Within HSE, V_O + F near the interface of a-SiO$_2$ on a-InGaZnO$_4$ (model 2) (depth in a-InGaZnO$_4$ = 2.1 Å, relative to interface 2) (remark: one site in one model; shallow levels aren't counted) is found to have a thermodynamically stable charge state for all Fermi levels in the gap of amorphous InGaZnO$_4$ of 1 e.